amorphous InGaZnO4 of low density (5.24 g/cm³), In atom (neighbours O at 2.07, 2.11, 2.22, 2.22 and 2.29 Å; nearest metal Ga at 2.79 Å; 5.17 Å from the defect) at an O vacancy (charge +1; the missing O was bonded to 1 In, 1 Ga and 1 Zn; nearest metals Ga at 1.6 Å, Zn at 2.4 Å, In at 3.3 Å, Zn at 3.3 Å and Zn at 3.4 Å)
functional: HSE06 on r²SCAN geometries
remark: not checked against measurements; a learned potential made the glass; this method's Ga and In couplings were 30 to 70% too small in two measured radicals; the isotropic part lacks core polarization; this form is never the stable one in HSE06
isotropic ¹¹⁵In HFCC: 50.3 MHz
¹¹⁵In A-tensor principal value (smallest by absolute value): 49.6 MHz
principal ¹¹⁵In hyperfine coupling constant of intermediate magnitude: 49.7 MHz
principal hyperfine parameter A_ii of ¹¹⁵In (largest in magnitude): 51.7 MHz